First-principles data

DFT-PBEsol run on TiPt [Pnma, orthorhombic], (001) face, 10.9 Å thin film finished: surface energy = 2.19 J/m^2